DFT results

Within DFT (LDA), BeAg2SiSe4 (I-4) is found to have a cell volume per atom of 21.2 Å³/atom.